First-principles data

Q: What does DFT-LDA give for O₅SbTa (Pm) (remark: without LO-TO splitting)?
A: The maximum zone-center phonon frequency (no LO-TO splitting) is 905 cm-1.

Task: estimate the DFT (PBEsol) result for W2Ta2Ge3Si5 (Pm).
Answer: formation energy -0.34 eV per atom

Task: estimate the DFT (PBEsol) result for Bi₂Hf₃S₃ (P6̄2m).
Answer: density of states N(E) averaged over approximately E_F ± 0.2 eV 0.241 states/eV per atom

Q: What does DFT (PBE) give for Li₂Zn (R3m)?
A: The ρ_calc is 2.657 g/cm^3, the nearest-neighbor distance averaged over all atoms is 2.797 angstrom, the lattice constant a is 2.847 angstrom and the average of the 12 shortest interatomic distances from the Zn site is 2.822 angstrom.

Q: What does r2SCAN+rVV10 give for spinel iron chromite (+2% biaxial strain in the (001) plane)?
A: The maximum atom-resolved spin moment is 3.247 Bohr magnetons.

Q: What does PET-OMat-S (machine-learned potential) give for As₁₀Ba₃Hf₃Mg₂ (Amm2)?
A: The formation energy is -0.58 eV per atom.

Task: estimate the DFT-LDA result for h-boron nitride (P6₃/mmc) (+1.6% uniaxial strain along [11-20]).
Answer: elastic strain energy 5.886 meV per atom and σ_uniaxial (tensile > 0) 13.70 GPa

Q: What does DFT (PBE) give for CsCl-type LaMg (-1% biaxial strain in the (110) plane) (remark: without LO-TO splitting)?
A: The maximum zone-center phonon frequency (no LO-TO splitting) is 203 cm-1.

Task: estimate the PET-MAD-S 1.6 (machine-learned potential) result for SeTeZn₂ (P3m1).
Answer: bulk modulus B_0 53 GPa

Task: estimate the PET-OMAD-S+D3(BJ) (machine-learned potential) result for S₈Sn₃Zr (R3̄m) (+3% biaxial strain in the (0001) plane).
Answer: elastic strain energy 12.15 meV per atom and avg. in-plane stress (+ = tension) 2.885 GPa

Task: estimate the WC result for CoNiTe2 (P-3m1) (+2% uniaxial strain along [0001]).
Answer: computed band gap 0.00 eV

Q: What does DFT (PBE) give for Mo₃Nb (Pm3̄m)?
A: The min. optical phonon freq. at Γ (imag. as negative) is 110.8 cm-1.

Task: estimate the r2SCAN meta-GGA result for HfO₄W (I4̄m2).
Answer: density of states N(E) averaged over approximately E_F ± 0.2 eV 0.373 states/eV per atom

Q: What does HSE06 hybrid DFT give for a free-standing 2D crystal of BiS₃Sb (on the lattice of BiSbSe3) (remark: doubtful)?
A: The electron affinity (EA) is 5.46 eV.

Q: What does DFT-LDA give for SrCaC2O6 (Pmc21) (+0.75% biaxial strain in the (001) plane) (remark: doubtful)?
A: The reciprocal of the direction-averaged inverse hole effective mass is 3.640 mₑ.

Q: What does DFT (PBEsol) give for In4PAsSb2 (R3m) (+1% biaxial strain in the (0001) plane) (remark: doubtful)?
A: The density of states N(E) averaged over approximately E_F ± 0.2 eV is 0.048 states/eV per atom.